Computed values

N diffusion along the coincidence interface of Mo(110) with N-terminated WC-type TaN(0001), matched at 15:14 surface cells, rotated by 0.4°, TaN strained by 1.4% and -0.7% | DFT (PBEsol) (remark: the same calculation in r2SCAN missed its lab check; an idealized interface) | migration barrier of the interstitial N (along [-111]) 2.35 eV | migration barrier of the interstitial N (along [1-12]) 2.35 eV